DFT results

AsCaPSrZn (Cmc21), p-type conduction; r2SCAN + spin-orbit coupling (remark: The undoped crystal's own electrons and holes change the coefficient by 10 μV/K or more up to 10¹⁸ per cm³ at 900 K, and the second set's often at heavier doping and lower temperature too. Those values hang on the gap, and on giving electrons and holes the same relaxation time. r2SCAN usually makes a gap too narrow. HSE06 gives these bands a gap of 1.39 eV); Seebeck coefficient (1e+18 cm⁻³ doping, 900 K): 614 μV K⁻¹; Seebeck coefficient (1e+19 cm⁻³ doping, 900 K): 427 μV K⁻¹; Seebeck coefficient (1e+20 cm⁻³ doping, 900 K): 241 μV K⁻¹; Seebeck coefficient (1e+21 cm⁻³ doping, 900 K): 101 μV K⁻¹
zirconium tin oxide (Zr3SnO8) (P-43m), p-type conduction; HSE06 + spin-orbit coupling; Seebeck coefficient (1e+18 cm⁻³ doping, 900 K): 905 μV K⁻¹; Seebeck coefficient (1e+19 cm⁻³ doping, 900 K): 706 μV K⁻¹; Seebeck coefficient (1e+20 cm⁻³ doping, 900 K): 508 μV K⁻¹; Seebeck coefficient (1e+21 cm⁻³ doping, 900 K): 308 μV K⁻¹
tin sulfide (Sn3S4) (R-3m), p-type conduction; r2SCAN + spin-orbit coupling (remark: The undoped crystal's own electrons and holes change the coefficient by 10 μV/K or more up to 10²¹ per cm³ at 300 K, up to 10²¹ at 600 K and up to 10²¹ at 900 K, and the second set's often at heavier doping and lower temperature too. Those values hang on the overlap, and on giving electrons and holes the same relaxation time. r2SCAN can close a real gap. HSE06 gives these bands no gap); Seebeck coefficient (1e+18 cm⁻³ doping, 900 K): 12 μV K⁻¹; Seebeck coefficient (1e+19 cm⁻³ doping, 900 K): 12 μV K⁻¹; Seebeck coefficient (1e+20 cm⁻³ doping, 900 K): 13 μV K⁻¹; Seebeck coefficient (1e+21 cm⁻³ doping, 900 K): 21 μV K⁻¹
A-type yttria (P-3m1), p-type conduction; r2SCAN + spin-orbit coupling; Seebeck coefficient (1e+18 cm⁻³ doping, 900 K): 796 μV K⁻¹; Seebeck coefficient (1e+19 cm⁻³ doping, 900 K): 598 μV K⁻¹; Seebeck coefficient (1e+20 cm⁻³ doping, 900 K): 404 μV K⁻¹; Seebeck coefficient (1e+21 cm⁻³ doping, 900 K): 232 μV K⁻¹
Cd3Se4TeZn2 (Imm2), n-type carriers; r2SCAN + spin-orbit coupling; Seebeck coefficient (1e+18 cm⁻³ doping, 900 K): -349 μV K⁻¹; Seebeck coefficient (1e+19 cm⁻³ doping, 900 K): -176 μV K⁻¹; Seebeck coefficient (1e+20 cm⁻³ doping, 900 K): -61 μV K⁻¹
CsCd(NO2)3 (R3), holes; r2SCAN + spin-orbit coupling; Seebeck coefficient (1e+18 cm⁻³ doping, 900 K): 800 μV K⁻¹; Seebeck coefficient (1e+19 cm⁻³ doping, 900 K): 602 μV K⁻¹; Seebeck coefficient (1e+20 cm⁻³ doping, 900 K): 404 μV K⁻¹; Seebeck coefficient (1e+21 cm⁻³ doping, 900 K): 204 μV K⁻¹
intermetallic IrGa2 (Cmcm), p-type conduction; HSE06 + spin-orbit coupling; Seebeck coefficient (1e+18 cm⁻³ doping, 900 K): 5 μV K⁻¹; Seebeck coefficient (1e+19 cm⁻³ doping, 900 K): 5 μV K⁻¹; Seebeck coefficient (1e+20 cm⁻³ doping, 900 K): 5 μV K⁻¹; Seebeck coefficient (1e+21 cm⁻³ doping, 900 K): 3 μV K⁻¹
CuC2NH2Br (P-1), electrons; r2SCAN + spin-orbit coupling (remark: The undoped crystal's own electrons and holes change the coefficient by 10 μV/K or more up to 10¹⁹ per cm³ at 900 K, and the second set's often at heavier doping and lower temperature too. Those values hang on the gap, and on giving electrons and holes the same relaxation time. r2SCAN usually makes a gap too narrow. HSE06 gives these bands a gap of 2.04 eV); Seebeck coefficient (1e+18 cm⁻³ doping, 900 K): -198 μV K⁻¹; Seebeck coefficient (1e+19 cm⁻³ doping, 900 K): -501 μV K⁻¹; Seebeck coefficient (1e+20 cm⁻³ doping, 900 K): -363 μV K⁻¹; Seebeck coefficient (1e+21 cm⁻³ doping, 900 K): -161 μV K⁻¹
Na2Mg(SeO4)2·2H2O (P-1), n-type carriers; r2SCAN + spin-orbit coupling; Seebeck coefficient (1e+18 cm⁻³ doping, 900 K): -561 μV K⁻¹; Seebeck coefficient (1e+19 cm⁻³ doping, 900 K): -364 μV K⁻¹; Seebeck coefficient (1e+20 cm⁻³ doping, 900 K): -178 μV K⁻¹
H4LiN2Rb (Pnma), n-type carriers; HSE06 + spin-orbit coupling; Seebeck coefficient (1e+18 cm⁻³ doping, 900 K): -544 μV K⁻¹; Seebeck coefficient (1e+19 cm⁻³ doping, 900 K): -347 μV K⁻¹; Seebeck coefficient (1e+20 cm⁻³ doping, 900 K): -165 μV K⁻¹
MgSnN2 (magnesium tin nitride) (I-42d), p-type conduction; HSE06 + spin-orbit coupling; Seebeck coefficient (1e+18 cm⁻³ doping, 900 K): 812 μV K⁻¹; Seebeck coefficient (1e+19 cm⁻³ doping, 900 K): 614 μV K⁻¹; Seebeck coefficient (1e+20 cm⁻³ doping, 900 K): 416 μV K⁻¹; Seebeck coefficient (1e+21 cm⁻³ doping, 900 K): 223 μV K⁻¹
Ba2TiSe4 (P21/m), holes; HSE06 + spin-orbit coupling; Seebeck coefficient (1e+18 cm⁻³ doping, 900 K): 720 μV K⁻¹; Seebeck coefficient (1e+19 cm⁻³ doping, 900 K): 522 μV K⁻¹; Seebeck coefficient (1e+20 cm⁻³ doping, 900 K): 323 μV K⁻¹; Seebeck coefficient (1e+21 cm⁻³ doping, 900 K): 125 μV K⁻¹
As2Ca2Mg2O (I4/mmm), n-type carriers; HSE06 + spin-orbit coupling; Seebeck coefficient (1e+18 cm⁻³ doping, 900 K): -498 μV K⁻¹; Seebeck coefficient (1e+19 cm⁻³ doping, 900 K): -303 μV K⁻¹; Seebeck coefficient (1e+20 cm⁻³ doping, 900 K): -130 μV K⁻¹
calcium phosphide (CaP7) (P21/c), p-type conduction; HSE06 + spin-orbit coupling; Seebeck coefficient (1e+18 cm⁻³ doping, 900 K): 707 μV K⁻¹; Seebeck coefficient (1e+19 cm⁻³ doping, 900 K): 509 μV K⁻¹; Seebeck coefficient (1e+20 cm⁻³ doping, 900 K): 312 μV K⁻¹; Seebeck coefficient (1e+21 cm⁻³ doping, 900 K): 124 μV K⁻¹
SrZrWO6 (P-31c), holes; r2SCAN + spin-orbit coupling; Seebeck coefficient (1e+18 cm⁻³ doping, 900 K): 828 μV K⁻¹; Seebeck coefficient (1e+19 cm⁻³ doping, 900 K): 629 μV K⁻¹; Seebeck coefficient (1e+20 cm⁻³ doping, 900 K): 431 μV K⁻¹; Seebeck coefficient (1e+21 cm⁻³ doping, 900 K): 234 μV K⁻¹
Ba2GeAs2 (P21/c), electrons; r2SCAN + spin-orbit coupling (remark: The undoped crystal's own electrons and holes change the coefficient by 10 μV/K or more up to 10¹⁸ per cm³ at 600 K and up to 10¹⁹ at 900 K, and the second set's often at heavier doping and lower temperature too. Those values hang on the gap, and on giving electrons and holes the same relaxation time. r2SCAN usually makes a gap too narrow. HSE06 gives these bands a gap of 0.91 eV); Seebeck coefficient (1e+18 cm⁻³ doping, 900 K): -257 μV K⁻¹; Seebeck coefficient (1e+19 cm⁻³ doping, 900 K): -415 μV K⁻¹; Seebeck coefficient (1e+20 cm⁻³ doping, 900 K): -266 μV K⁻¹; Seebeck coefficient (1e+21 cm⁻³ doping, 900 K): -78 μV K⁻¹
terbium tin sulfide (Tb2SnS5) (Pbam), n-type carriers; HSE06; Seebeck coefficient (1e+18 cm⁻³ doping, 900 K): -482 μV K⁻¹; Seebeck coefficient (1e+19 cm⁻³ doping, 900 K): -308 μV K⁻¹; Seebeck coefficient (1e+20 cm⁻³ doping, 900 K): -150 μV K⁻¹
AgHg2InTe4 (I-42m), electrons; r2SCAN + spin-orbit coupling (remark: The undoped crystal's own electrons and holes change the coefficient by 10 μV/K or more up to 10¹⁸ per cm³ at 300 K, up to 10¹⁸ at 600 K and up to 10¹⁹ at 900 K, and the second set's often at heavier doping and lower temperature too. Those values hang on the gap, and on giving electrons and holes the same relaxation time. r2SCAN usually makes a gap too narrow. HSE06 gives these bands a gap of 0.25 eV); Seebeck coefficient (1e+18 cm⁻³ doping, 900 K): -64 μV K⁻¹; Seebeck coefficient (1e+19 cm⁻³ doping, 900 K): -94 μV K⁻¹
Rb2SiF6 (rubidium fluorosilicate) (Fm-3m), p-type conduction; r2SCAN + spin-orbit coupling (remark: The holes are so heavy that they may hop rather than move in bands, which the calculation assumes); Seebeck coefficient (1e+18 cm⁻³ doping, 900 K): 907 μV K⁻¹; Seebeck coefficient (1e+19 cm⁻³ doping, 900 K): 709 μV K⁻¹; Seebeck coefficient (1e+20 cm⁻³ doping, 900 K): 510 μV K⁻¹; Seebeck coefficient (1e+21 cm⁻³ doping, 900 K): 310 μV K⁻¹
N2SZr2 (P63/mmc), n-type carriers; r2SCAN + spin-orbit coupling (remark: The undoped crystal's own electrons and holes change the coefficient by 10 μV/K or more up to 10¹⁸ per cm³ at 900 K, and the second set's often at heavier doping and lower temperature too. Those values hang on the gap, and on giving electrons and holes the same relaxation time. r2SCAN usually makes a gap too narrow. HSE06 gives these bands a gap of 1.43 eV); Seebeck coefficient (1e+18 cm⁻³ doping, 900 K): -553 μV K⁻¹; Seebeck coefficient (1e+19 cm⁻³ doping, 900 K): -400 μV K⁻¹; Seebeck coefficient (1e+20 cm⁻³ doping, 900 K): -210 μV K⁻¹; Seebeck coefficient (1e+21 cm⁻³ doping, 900 K): -72 μV K⁻¹
Sn3O4 (P21/c), holes; r2SCAN + spin-orbit coupling; Seebeck coefficient (1e+18 cm⁻³ doping, 900 K): 773 μV K⁻¹; Seebeck coefficient (1e+19 cm⁻³ doping, 900 K): 575 μV K⁻¹; Seebeck coefficient (1e+20 cm⁻³ doping, 900 K): 376 μV K⁻¹; Seebeck coefficient (1e+21 cm⁻³ doping, 900 K): 178 μV K⁻¹
Ag3AsO4 (silver(I) arsenate) (C2/c), n-type carriers; HSE06 + spin-orbit coupling; Seebeck coefficient (1e+18 cm⁻³ doping, 900 K): -537 μV K⁻¹; Seebeck coefficient (1e+19 cm⁻³ doping, 900 K): -341 μV K⁻¹; Seebeck coefficient (1e+20 cm⁻³ doping, 900 K): -159 μV K⁻¹
intermetallic CaBi2 (Cmcm), p-type conduction; r2SCAN + spin-orbit coupling (remark: The undoped crystal's own electrons and holes change the coefficient by 10 μV/K or more up to 10²¹ per cm³ at 300 K, up to 10²¹ at 600 K and up to 10²¹ at 900 K, and the second set's often at heavier doping and lower temperature too. Those values, of which some even have their sign reversed, hang on the overlap, and on giving electrons and holes the same relaxation time. r2SCAN can close a real gap); Seebeck coefficient (1e+18 cm⁻³ doping, 900 K): -36 μV K⁻¹; Seebeck coefficient (1e+19 cm⁻³ doping, 900 K): -36 μV K⁻¹; Seebeck coefficient (1e+20 cm⁻³ doping, 900 K): -37 μV K⁻¹; Seebeck coefficient (1e+21 cm⁻³ doping, 900 K): -32 μV K⁻¹
Ag2BaSSe3Ti (P1), n-type carriers; r2SCAN + spin-orbit coupling (remark: The undoped crystal's own electrons and holes change the coefficient by 10 μV/K or more up to 10¹⁸ per cm³ at 600 K and up to 10¹⁹ at 900 K, and the second set's often at heavier doping and lower temperature too. Those values, of which some even have their sign reversed, hang on the gap, and on giving electrons and holes the same relaxation time. r2SCAN usually makes a gap too narrow. HSE06 gives these bands a gap of 1.33 eV); Seebeck coefficient (1e+18 cm⁻³ doping, 900 K): 188 μV K⁻¹; Seebeck coefficient (1e+19 cm⁻³ doping, 900 K): -424 μV K⁻¹; Seebeck coefficient (1e+20 cm⁻³ doping, 900 K): -352 μV K⁻¹; Seebeck coefficient (1e+21 cm⁻³ doping, 900 K): -171 μV K⁻¹
Co3InSnS2 (R-3m), electrons; r2SCAN + spin-orbit coupling (remark: The undoped crystal's own electrons and holes change the coefficient by 10 μV/K or more up to 10¹⁹ per cm³ at 300 K, up to 10²⁰ at 600 K and up to 10²¹ at 900 K, and the second set's often at heavier doping and lower temperature too. Those values, of which some even have their sign reversed, hang on the gap, and on giving electrons and holes the same relaxation time. r2SCAN usually makes a gap too narrow. HSE06 gives these bands a gap of 0.62 eV); Seebeck coefficient (1e+18 cm⁻³ doping, 900 K): 33 μV K⁻¹; Seebeck coefficient (1e+19 cm⁻³ doping, 900 K): 29 μV K⁻¹; Seebeck coefficient (1e+20 cm⁻³ doping, 900 K): -14 μV K⁻¹; Seebeck coefficient (1e+21 cm⁻³ doping, 900 K): -198 μV K⁻¹
BaAu2Te2 (I41/amd), electrons; r2SCAN + spin-orbit coupling; Seebeck coefficient (1e+18 cm⁻³ doping, 900 K): -575 μV K⁻¹; Seebeck coefficient (1e+19 cm⁻³ doping, 900 K): -379 μV K⁻¹; Seebeck coefficient (1e+20 cm⁻³ doping, 900 K): -191 μV K⁻¹; Seebeck coefficient (1e+21 cm⁻³ doping, 900 K): -59 μV K⁻¹
AsInSe3 (C2/m), n-type carriers; r2SCAN + spin-orbit coupling (remark: The undoped crystal's own electrons and holes change the coefficient by 10 μV/K or more up to 10¹⁹ per cm³ at 600 K and up to 10¹⁹ at 900 K, and the second set's often at heavier doping and lower temperature too. Those values hang on the gap, and on giving electrons and holes the same relaxation time. r2SCAN usually makes a gap too narrow. HSE06 gives these bands a gap of 0.87 eV); Seebeck coefficient (1e+18 cm⁻³ doping, 900 K): -138 μV K⁻¹; Seebeck coefficient (1e+19 cm⁻³ doping, 900 K): -212 μV K⁻¹; Seebeck coefficient (1e+20 cm⁻³ doping, 900 K): -184 μV K⁻¹; Seebeck coefficient (1e+21 cm⁻³ doping, 900 K): -54 μV K⁻¹
BaC2S2O6F6 (barium triflate) (C2/c), n-type carriers; HSE06 + spin-orbit coupling; Seebeck coefficient (1e+18 cm⁻³ doping, 900 K): -758 μV K⁻¹; Seebeck coefficient (1e+19 cm⁻³ doping, 900 K): -559 μV K⁻¹; Seebeck coefficient (1e+20 cm⁻³ doping, 900 K): -361 μV K⁻¹; Seebeck coefficient (1e+21 cm⁻³ doping, 900 K): -162 μV K⁻¹
CaLaBiTe (R3m), holes; HSE06 + spin-orbit coupling; Seebeck coefficient (1e+18 cm⁻³ doping, 900 K): -89 μV K⁻¹; Seebeck coefficient (1e+19 cm⁻³ doping, 900 K): -42 μV K⁻¹; Seebeck coefficient (1e+20 cm⁻³ doping, 900 K): 144 μV K⁻¹; Seebeck coefficient (1e+21 cm⁻³ doping, 900 K): 67 μV K⁻¹
In2SiTe (I-42d), p-type conduction; HSE06 + spin-orbit coupling; Seebeck coefficient (1e+18 cm⁻³ doping, 900 K): 610 μV K⁻¹; Seebeck coefficient (1e+19 cm⁻³ doping, 900 K): 419 μV K⁻¹; Seebeck coefficient (1e+20 cm⁻³ doping, 900 K): 236 μV K⁻¹; Seebeck coefficient (1e+21 cm⁻³ doping, 900 K): 100 μV K⁻¹
rock salt yttrium antimonide (Fm-3m), p-type conduction; r2SCAN + spin-orbit coupling (remark: The undoped crystal's own electrons and holes change the coefficient by 10 μV/K or more up to 10²¹ per cm³ at 300 K, up to 10²¹ at 600 K and up to 10²¹ at 900 K, and the second set's often at heavier doping and lower temperature too. Those values, of which some even have their sign reversed, hang on the overlap, and on giving electrons and holes the same relaxation time. r2SCAN can close a real gap. HSE06 gives these bands no gap); Seebeck coefficient (1e+18 cm⁻³ doping, 900 K): -21 μV K⁻¹; Seebeck coefficient (1e+19 cm⁻³ doping, 900 K): -21 μV K⁻¹; Seebeck coefficient (1e+20 cm⁻³ doping, 900 K): -19 μV K⁻¹; Seebeck coefficient (1e+21 cm⁻³ doping, 900 K): 14 μV K⁻¹
spinel MgRh2O4 (Fd-3m), holes; HSE06 + spin-orbit coupling; Seebeck coefficient (1e+18 cm⁻³ doping, 900 K): 882 μV K⁻¹; Seebeck coefficient (1e+19 cm⁻³ doping, 900 K): 684 μV K⁻¹; Seebeck coefficient (1e+20 cm⁻³ doping, 900 K): 486 μV K⁻¹; Seebeck coefficient (1e+21 cm⁻³ doping, 900 K): 288 μV K⁻¹